At the PBE+D3(BJ) level, BiSbSe<sub>3</sub> in No. 160 shows an a-axis length of 4.087 Å and a c of 28.36 Å.
According to PBE+D3(BJ), MoVS<sub>2</sub>Te<sub>2</sub> in No. 187 has an a-axis length of 3.269 Å and a c of 12.95 Å.
According to rVV10, Mo<sub>2</sub>STe<sub>3</sub> in No. 156 has an a-axis length of 3.498 Å and a c of 13.76 Å.
At the PBEsol level, an Ag dopant on a Ca site (AgCa) in SrCaAsI in No. 25 (with 25% silver and +1% equibiaxial strain parallel to (001) in the ordered crystal's frame) shows an a-axis length of 4.880 Å, a cell length b of 4.957 Å, a c of 7.088 Å, an average distance from the dopant site to its 2 nearest neighbors of 2.450 Å and a ΔV<sub>atom</sub>/V<sub>atom</sub> of -1.178 %.